crystal  symmetry  theory  density [g/cm³]  energy above competing phases [meV/atom]  cohesive energy [eV/atom]
Ga$_{2}$SiS$_{5}$  R$\bar{3}$m, no. 166  r²SCAN+rVV10  3.36  176  3.90